r2SCAN+rVV10 predicts that a surface Zr atom (bonded to 6 O, and to O of the adsorbate; 1.2 Å below the adsorbate-free surface's top heavy atom) beside reacted H2O (split into OH (on Zr) and H (on O)) on clean m-ZrO2(-111) (surface coverage 0.75 nm⁻²) (remark: other products may be lower) has a minimum Zr–O bond length of 2.11 Å, a max. Zr-O bond distance of 2.34 Å and an interatomic distance of the Zr-O bond (substrate to adsorbate) of 2.05 Å.